Q: What does B3LYP-D4/C-PCM with 12 explicit outer waters give for the [Ag(SO₄)(OH)]²⁻ anion in water (linear, singlet, ligand bound by 1 sulfuryl O; ligand, in any protonation state: sulfate)?
A: The mean Ag–O distance to the ligand's sulphuryl O is 2.169 Å, the average silver–hydroxide bond distance is 2.118 Å, the total number of HBs donated to the outer solvating waters is 1 and the H-bond count with outer waters (solute as acceptor) is 10.